At the RPBE//r2SCAN+rVV10 level, the reaction O(surface) + 1/2 S2(g) → S(surface) + 1/2 O2(g) on initially bare amorphous InGaZnO4, after replacing 6.0 O per nm² by S (1.16 nm² cell) (remark: not checked against measurements; a rebuilt layer, which a real surface needn't reach; one patch of a glass that a learned potential made) shows a mean reaction energy (from zero up to this coverage) of 0.62 eV.
According to transition-state theory on optB88-vdW//r2SCAN+rVV10, the reaction Ru(EtCp)* + H2 → RuH(EtCp)* + H* (with that H on an atom that held the fragment) on amorphous Ta2O5 surface with 4.7 OH groups per nm² after bis(ethylcyclopentadienyl)ruthenium reacts with O-H* to form O-Ru(EtCp)* and release ethylcyclopentadiene (1.27 nm² cell, gas at 10 Pa) (remark: not checked against measurements; one patch of a glass that a learned potential made; the slab has a lower form) has a log10 of the reverse rate constant in s⁻¹ (250 °C) of 8.9.
At the r²SCAN level, a Ge-for-Si substitution in beta-silicon nitride (net spin 1 μB at charge -1 and 0 μB at charge -2) (remark: one charge is never the lowest (negative U); it has rearranged away from the named sites; such values missed their lab check) shows a relaxation energy (charge -1, from the geometry of charge -2) of 1.62 eV and a relaxation energy (charge -2, from the geometry of charge -1) of 2.71 eV.
According to HISS, the F_O defect in a-In-Zn-O (In/Zn = 1/3) (remark: a learned potential made the glass; not checked against measurements; some sites trap no further electrons; some of its traps are shallow in r2SCAN, and may ionise in a larger cell) has a standard deviation over sites of the transition level (+1/-1) of 0.49 eV.
At the r2SCAN-D4//ωB97X-D3(BJ) level, the gas-phase dissociative electron attachment e⁻ + MoCp(NO) → MoCp⁻ + NO (remark: not checked against measurements; a ground state's spin is unsure) shows a thermochemical threshold energy at 0 K of 2.71 eV.
According to PBEsol on rescaled r2SCAN geometries, a freestanding 1.05-nm-thick (110)-oriented thin film of RuAl (ruthenium aluminide) in #221 (5 atomic layers, 300 K, current along [1-10]) (remark: not checked against measurements; functionals differ widely on its moments) has a ballistic conductance per width (Fermi level shifted by -0.2 eV) of 14.0 G₀/nm, a ballistic conductance per width (Fermi level shifted by -0.1 eV) of 14.2 G₀/nm, a ballistic conductance per width (Fermi level shifted by +0.1 eV) of 11.0 G₀/nm and a ballistic conductance per width (Fermi level shifted by +0.2 eV) of 8.92 G₀/nm.
According to r2SCAN+rVV10, a 5-atom Ni cluster on TiN(111) capped by 1 ML NH occupying the N sites of the following layer (lowest form found, unreacted with the surface) (remark: this method missed its lab check; a larger cell may hold a lower, longer shape; rests on an intact structure that is metastable against reacting with the surface; an idealized termination) has a binding energy per atom against isolated adatoms (positive if bound) of 0.03 eV, an energy to detach one atom as an isolated adatom of -0.87 eV, an energy per atom relative to the bulk metal of 1.85 eV, a binding energy per atom against free atoms (positive if bound) of 3.00 eV and an energy to split into adsorbed clusters of 3 and 2 atoms of -0.21 eV.
According to ωB97M-V//ωB97X-D3(BJ), the gas-phase dissociation Zr(OMe)4⁻ → Zr(OMe)3⁻ + OCH3 (remark: not checked against measurements; the ion is at best metastable) has a dissociation energy at 0 K of 4.02 eV.
At the r2SCAN+rVV10 level, one NH3 molecule in non-crystalline SiOCN with 11 atom % H (represented by Si40O40N18C10H14) (at one cell's lowest site, centred 1.99 Å from the nearest atom of the undisturbed glass, closest contact N to H 1.87 Å, at rest) (remark: the glass is a bond-switching model) shows a harmonic wavenumber of the guest with the glass held still (highest mode) of 3540 cm-1, a harmonic wavenumber of the guest with the glass held still (2nd highest mode) of 3540 cm-1, a harmonic wavenumber of the guest with the glass held still (3rd highest mode) of 3430 cm-1, a harmonic wavenumber of the guest with the glass held still (4th highest mode) of 1650 cm-1, a harmonic wavenumber of the guest with the glass held still (5th highest mode) of 1630 cm-1 and a harmonic wavenumber of the guest with the glass held still (6th highest mode) of 1130 cm-1.
At the CCSD(T)//ωB97X-D3(BJ) level, the gas-phase ion-pair formation e⁻ + toluene → C7H7⁺ (SMILES Cc1[c]cccc1) + H⁻ + e⁻ (remark: not checked against measurements) shows a thermochemical threshold energy at 0 K of 12.05 eV.
At the HISS level, a H interstitial in monoclinic zirconia (net spin 1 μB at charge 0 and 0 μB at charge -1, in a metastable form at charge -1) (remark: one charge is never the lowest (negative U); a lower electronic state was found; the host also self-traps holes; such values missed their lab check) shows an emission width at 0 K (hole capture at charge -1) of 0.51 eV.
According to r²SCAN, an In atom (bonded to 5 O; 3.97 Å from the defect) at an O vacancy (charge +2; the missing O was bonded to 4 In; nearest metals In at 2.4 Å, In at 2.4 Å, In at 2.5 Å, In at 2.7 Å and Zn at 3.0 Å) in amorphous In-Zn oxide (In:Zn = 1:2) (remark: not checked against measurements; a learned potential made the glass; the structure isn't a minimum in HSE06; without the cell's charged background, about 0.2 eV higher per unit of positive charge; with the core hole its sign may differ) has an initial-state In 1s binding-energy shift (relative to its element's mean in the defect-free film) of -0.21 eV and an initial-state In 1s binding-energy shift (relative to the same atom without the defect) of 0.01 eV.
According to r2SCAN+rVV10, Gd-doped wurtzite AlN with Gd on 33.3% of cation sites ((0001) film at +2% biaxial strain, one quasi-random Al32Gd16N48 cell) has a volume per cation site of 25.95 Å³, a c/a ratio of 1.502, a mean internal parameter u of 0.3986 and a mean in-plane stress (positive if tensile) of 4.9 GPa.
According to optB88-vdW//rev-vdW-DF2, the reaction CoCp(CO)* → Co(CO)* + (Cp)* on Al/Co-terminated CoAl(110) (remark: the same calculation in rev-vdW-DF2 missed its lab check; DFT didn't follow the whole path) has an activation barrier from the adsorbed reactant of 1.32 eV.
According to HSE06, an N vacancy near the interface of Si3N4 on the polar faces of GaN (1.4 Å into the GaN from interface 1, the Ga face, (0001), of GaN against Si3N4, at a site bonded to 4 Ga) (remark: one site in one model; a metastable level; this method missed its lab check) has a transition level above valence band of amorphous Si3N4 (+2/+1) of -0.18 eV and a transition level below conduction band of amorphous Si3N4 (+2/+1) of 4.62 eV.
At the PBEsol level, wurtzite-type GaN with calcium substituted on 16.7% and hafnium on 16.7% of the cation sites (stress-free, one quasi-random Ga32Ca8Hf8N48 cell) (remark: not checked against measurements) shows a static permittivity perpendicular to c (at fixed strain) of 11.68 and a static permittivity along c (at fixed strain) of 14.26.
According to r2SCAN+rVV10, a wurtzite Al0.67Sc0.33N(0001) capacitor with short-circuited Al(111) electrodes (8 cation planes thick, ordered alloy with zigzag chains of the rarer cation, fcc Al strained to fit the film, abrupt single-domain model, with 1/3 N removed for each outermost cation at its top interface, polarized away from the top interface, planes counted from the interface that the polarization points away from) (remark: not checked against measurements) has a density of states at the Fermi level in cation plane 1 of 0.059 per eV per cation, a density of states at the Fermi level in cation plane 2 of 0.0073 per eV per cation, a density of states at the Fermi level in cation plane 3 of 0.0010 per eV per cation, a density of states at the Fermi level in cation plane 4 of 0.00019 per eV per cation, a density of states at the Fermi level in cation plane 5 of 0.00019 per eV per cation and a density of states at the Fermi level in cation plane 6 of 0.00094 per eV per cation.
At the RPBE//r2SCAN+rVV10 level, the ligand transfer F* + SnCl4 → Cl* + SnFCl3, which hands Cl to a top Ga atom (originally bonded to 3 F and 2 O) on fluorinated β-Ga2O3 (010) surface with an F coverage of 11.6 nm⁻² (1.37 nm² cell) (remark: not checked against measurements; the surface is metastable, as it has a lower form) shows an adsorption energy before reaction (negative if bound) of 0.14 eV, a reaction energy (from the separated reactants to the separated products) of 0.08 eV, a reaction energy (from the separated reactants to the adsorbed products, before desorption) of 0.17 eV and a desorption energy of the gaseous product of -0.09 eV.
At the HSE06 on r2SCAN+rVV10 geometries level, polar orthorhombic HfO2 (space group 29) with cation-site Ba at 3.12% and compensating O vacancies on 1.56% of the O sublattice ((111) film at +1% biaxial strain, one quasi-random Hf31BaO63 cell, uniform polarization reversal with the polar and spacer layers swapping roles) (remark: not checked against measurements; may be too low, as this method's own top may lie elsewhere) shows a switching barrier of 49.6 meV per formula unit.
At the rev-vdW-DF2 level, the reaction Si3H8* + Br* → SiH3SiH2SiH2* + HBr* on Si-terminated C54-TiSi2(111) precovered with 8.8 Br per nm² (1.36 nm² cell) (remark: not checked against measurements; the surface itself rearranges; the layer rearranges into a lower form than its reference; it may split as it lands; an adsorbed state may be short-lived; the layer rearranges into a higher form than its reference, and a lower one may exist; the layer has a lower arrangement that the search missed; the search may have missed a lower arrangement of the layer; may include a further rebuilding of the surface; the layer is metastable) shows a reaction energy (each species adsorbed separately) of 1.02 eV.
At the rev-vdW-DF2 level, β-molybdenum trichloride (remark: not checked against measurements; open d shells are described poorly without a U) shows an energy of formation of -1.06 eV/atom. When MoCl3 (phase not stated) is measured, the formation enthalpy is -92.5 kcal/mol (298 K).
At the optB88-vdW//rev-vdW-DF2 level, BHI* on Mo(321) (remark: the same calculation in rev-vdW-DF2 missed its lab check) shows a formation energy (against BH3(g), HI(g) and H2(g)) of -3.03 eV.
According to DD-r2SCAN, a H interstitial complexed with a N interstitial in baddeleyite-type hafnium oxide (net spin 0 μB at charge 0 and 1 μB at charge -1) (remark: one charge is never the lowest (negative U)) has a transition level above valence band (0/-1) of 4.20 eV and a transition level below conduction band (0/-1) of 2.38 eV.
At the PBE0-D3(BJ)//ωB97X-D3(BJ) level, the gas-phase dissociative electron attachment e⁻ + ScI2 → ScI + I⁻ (remark: not checked against measurements; a ground state's spin is unsure) shows a thermochemical threshold energy at 0 K of 0.65 eV.
At the rev-vdW-DF2 level, dissociation of adsorbed CH2NH2 into CH2NH* and H* on Si-terminated NiSi2(111) (remark: this method missed its lab check) shows an activation barrier from the adsorbed reactant of 0.99 eV.
According to ωB97M-V//ωB97X-D3(BJ), the gas-phase ion-pair formation e⁻ + TiCl3(SMe) → TiCl2(SMe)⁺ (rearranged) + Cl⁻ + e⁻ (remark: not checked against measurements) has a thermochemical threshold energy at 0 K of 8.56 eV.
At the r2SCAN with spin–orbit coupling level, Mg2Ir5GaB2 in #127 (r2SCAN structure) shows a ballistic conductance per area (across the (001) plane) of 0.548 ×10¹⁵ S/m², a ballistic conductance per area (across the (100) plane) of 0.296 ×10¹⁵ S/m², a ballistic conductance per area (across the (110) plane) of 0.280 ×10¹⁵ S/m², a ballistic conductance per area (across the (101) plane) of 0.524 ×10¹⁵ S/m² and a ballistic conductance per area (across the (111) plane) of 0.507 ×10¹⁵ S/m².
According to HSE06 on r2SCAN+rVV10 geometries, zinc blende Al0.75Sc0.25N with In on 16.7% of the cation sites (stress-free, one quasi-random Al28Sc12In8N48 cell) (remark: not checked against measurements) has an energy relative to the wurtzite phase of 85.8 meV per formula unit.
At the r2SCAN+rVV10 level, SiMe3F adsorbed on bare Co(0001) (coverage 1.19 per nm², intact) (remark: at best metastable, as a reacted form is lower in r2SCAN+rVV10) shows a deformation energy of the surface of 0.03 eV, a deformation energy of the adsorbate of 0.02 eV, an interaction energy of the deformed adsorbate and surface of -0.59 eV and a nonlocal dispersion term of the adsorption energy of -0.36 eV.
At the CCSD(T)//PBE0-D3(BJ) level, the gas-phase reaction HfCl4(NH3) → HfCl4 + NH3 (remark: not checked against measurements) shows a bond dissociation enthalpy at 298 K of 94.8 kJ/mol.
According to r2SCAN+rVV10, the reaction AsH3(g) → AsH2* + H* (dissociative adsorption; AsH2 goes to the Ga atom and H to the As atom) at a threefold atom at the trench's edge and the dimer atom that it bears (bare Ga and bare As) on clean GaAs(001) β2(2×4) (2.55 nm² cell) (remark: not checked against measurements) has an adsorption energy before reaction (negative if bound) of -0.68 eV and a reaction energy (from the separated reactants to the product) of -0.96 eV.
At the r2SCAN+rVV10 level, a free-standing (100) film of 6 cation layers cut from body-centred tetragonal (P42/mnm) GaN (indexed on a 5.5 × 5.5 × 3.2 Å cell, bare) (remark: not checked against measurements) shows a mean bond length in cation layer 1 (counted from the surface, mean of both faces) of 1.896 Å, a mean bond length in cation layer 2 (counted from the surface, mean of both faces) of 1.941 Å and a mean bond length in cation layer 3 (counted from the surface, mean of both faces) of 1.944 Å.